formula, space group, system, method, distance from Cd to its farthest first-shell neighbor [Å], ε_zz (z normal to the (010) plane) [%]
ordered Cd0.5Zn0.5S0.5Se0.5, "Cm, no. 8", (010)-plane biaxial strain: +3%, PBE, 2.723, -2.440